DFT results

At the r2SCAN+rVV10 level, a surface Co atom (bonded to 9 Co, and to S of the adsorbate; level with the adsorbate-free surface's top heavy atom) beside reacted MeSO3H (split into CH3O2S (on Co) and OH (on Co)) on bare Co(0001) (coverage 1.19 per nm²) (remark: other products may be lower) shows a shortest Co–Co bond of 2.36 angstrom, a largest bond length d(Co–Co) of 2.61 angstrom and a Co(surface)-S(adsorbate) bond distance of 2.11 angstrom.